Simulation summary

QSGW predicts that zinc-blende OZn (+2.4% uniaxial strain along [001], other dimensions held) has a calculated band gap of 3.8 eV. In experiments on unstrained OZn (zinc blende, F-43m), the band gap is 3.27 eV.
PBEsol gives BaILuO6 (P312, no. 149) (+2% biaxial strain in the (0001) plane) (remark: without LO-TO splitting) a highest zone-center phonon frequency of 656 cm-1.